Benchmark for LiF (Fm-3m)

Grüneisen parameter at 300 K. Calculations give 1.643 with LDA, 1.8 with PBEsol, quasi-harmonic to first order, 1.67 with PBEsol, 1.869 with PET-OMAD-S (machine-learned potential), 1.74 with r2SCAN, quasi-harmonic to first order, 1.787 with PBE and 1.7 with r2SCAN+rVV10, quasi-harmonic to first order. Experiment gives 1.6 (low-temperature limit) and 1.58 (NaCl structure, high-temperature limit).

Thermal expansion at 300 K. Calculations give 37.8 10⁻⁶/K with PBEsol, quasi-harmonic to first order, 36.03 10⁻⁶/K with PBE, 31.08 10⁻⁶/K with PBEsol, 33.05 10⁻⁶/K with PET-OMAD-S (machine-learned potential), 27.41 10⁻⁶/K with LDA, 34 10⁻⁶/K with r2SCAN, quasi-harmonic to first order, 46.6 10⁻⁶/K with PBEsol, fully quasi-harmonic and 32.1 10⁻⁶/K with r2SCAN+rVV10, quasi-harmonic to first order. In the lab it is 37 10⁻⁶/K (273 to 373 K), 34 10⁻⁶/K (from volume expansion, one third of beta) and 33.9 10⁻⁶/K (rocksalt, 293 K).